[DFT-PBE] PtZnAl (space group F-43m) (remark: without LO-TO splitting): ω_max(Γ) = 248 cm-1
[DFT-PBEsol] MgSiAs2 (space group R-3m) (remark: without LO-TO splitting): ω_max(Γ) = 256 cm-1
[PET-MAD-S 1.6 (machine-learned potential)] Ti2CN (space group P4/mmm), -1.6% uniaxial strain along [100] (remark: without LO-TO splitting): ω_max(Γ) = 572 cm-1
[PET-OMAD-S+D3(BJ) (machine-learned potential)] ordered InSe0.5S0.5 (space group P-3m1) (remark: without LO-TO splitting): ω_max(Γ) = 288 cm-1